First-principles data

PBE run on Ni3PdSi4 in Pm, monoclinic, Zn at the Ni position (ZnNi) (site 3 of 3), 8.33% Zn substitution finished: density of states within about 0.4 eV of the Fermi energy = 0.308 states/eV per atom
LAK run on rutile ruthenium oxide, neutral interstitial C (C_i), 24-atom simulation cell finished: density of states within about 0.4 eV of the Fermi energy = 0.462 states/eV per atom
r2SCAN+D3(BJ) run on Pt3S3Se7Zr2 in P3m1, trigonal finished: density of states within about 0.4 eV of the Fermi energy = 0.110 states/eV per atom
PBEsol run on Rh3Ru7 in P-6m2, hexagonal, Pt at the Rh position (PtRh) (next to 12 Rh), 11.1% Pt substitution finished: density of states within about 0.4 eV of the Fermi energy = 0.991 states/eV per atom
r²SCAN run on hafnium monocarbide in Immm, orthorhombic finished: density of states within about 0.4 eV of the Fermi energy = 0.124 states/eV per atom
PBEsol run on AuCu2Sn3 in Cm, monoclinic, Pb at the Sn position (PbSn) (site 6 of 6), 8.33% Pb substitution finished: density of states within about 0.4 eV of the Fermi energy = 0.361 states/eV per atom
PBEsol run on Si8Ti3Zr in C222, orthorhombic finished: density of states within about 0.4 eV of the Fermi energy = 0.355 states/eV per atom
PBE+D3(BJ) run on NbS5Se3W3 in Cm, monoclinic (remark: doubtful) finished: density of states within about 0.4 eV of the Fermi energy = 0.254 states/eV per atom
PBE run on nickel monosulfide in R-3m, rhombohedral, Bi at the Ni position (BiNi), 1 out of 14 (remark: doubtful) finished: density of states within about 0.4 eV of the Fermi energy = 0.674 states/eV per atom
r²SCAN run on Hf2CSn MAX phase in P63/mmc, In substituting for Sn, 1 in 8 finished: density of states within about 0.4 eV of the Fermi energy = 0.330 states/eV per atom
PBEsol run on FeRu in C2/m finished: density of states within about 0.4 eV of the Fermi energy = 1.132 states/eV per atom, directionally averaged bare plasma frequency = 7.113 eV, (ρλ)_avg over directions = 4.726 10⁻¹⁶ Ω m²
PBE run on SnPt2Te6 in P-3m1, neutral Pt-on-Te antisite (site 2 of 3), 36-atom cell finished: density of states within about 0.4 eV of the Fermi energy = 0.410 states/eV per atom
r²SCAN run on Sn2Si3C2Ge3 in P1, neutral C vacancy (next to 1 Si), 30-atom cell finished: density of states within about 0.4 eV of the Fermi energy = 0.174 states/eV per atom
PBE run on Nb4CN2 in I-4m2 finished: density of states within about 0.4 eV of the Fermi energy = 0.451 states/eV per atom
r2SCAN+rVV10 run on Ti2SiGe in C2/m, neutral Ge vacancy, 28-atom cell finished: density of states within about 0.4 eV of the Fermi energy = 0.648 states/eV per atom
PBE run on Co2GeNi2Si7 in Fmm2, orthorhombic, As at the Si position (AsSi) (site 1 of 5), 1 out of 14 finished: density of states within about 0.4 eV of the Fermi energy = 0.231 states/eV per atom
LDA run on Mo3Nb2VS12, sheet (remark: doubtful) finished: density of states within about 0.4 eV of the Fermi energy = 0.466 states/eV per atom
PBEsol run on Ba2Mn2Bi2O in P63/mmc, Ga substituting for Mn, 25% Ga (remark: not the ground state) finished: density of states within about 0.4 eV of the Fermi energy = 0.397 states/eV per atom, spin polarization near EF = -32.48 %, total spin magnetic moment of the cell = 14.38 μ_B, largest on-site spin moment = 3.506 μ_B
PBEsol run on C4NbTa2Ti in P2/m, monoclinic, Hf at the Ta position (HfTa) (site 2 of 2), 12.5% Hf substitution finished: density of states within about 0.4 eV of the Fermi energy = 0.321 states/eV per atom
rVV10 run on MoNbTe4 in P-6m2, hexagonal, neutral Te-site vacancy (VTe) (next to 3 Nb), 24-atom simulation cell finished: density of states within about 0.4 eV of the Fermi energy = 0.312 states/eV per atom
PBEsol run on FeCSe3 in R-3c, Sb substituting for C, 1 in 6 finished: density of states within about 0.4 eV of the Fermi energy = 0.589 states/eV per atom, spin polarization near EF = -8.53 %, total spin magnetic moment of the cell = 9.252 μ_B, largest on-site spin moment = 2.687 μ_B
vdW-DF-cx run on C2Hf2NNb2P in I4/mmm, tetragonal finished: density of states within about 0.4 eV of the Fermi energy = 0.407 states/eV per atom
WC run on CrN2Ti in R-3m, rhombohedral finished: density of states within about 0.4 eV of the Fermi energy = 0.357 states/eV per atom, spin polarization near EF = -22.40 %, largest on-site spin moment = 2.349 μ_B
PBEsol run on cubic perovskite barium ruthenate in Pm-3m, cubic, Pb at the Ba position (PbBa), 1 out of 7 finished: density of states within about 0.4 eV of the Fermi energy = 0.652 states/eV per atom, spin polarization near EF = 0.12 %, total spin magnetic moment of the cell = 9.68 μ_B, largest on-site spin moment = 0.778 μ_B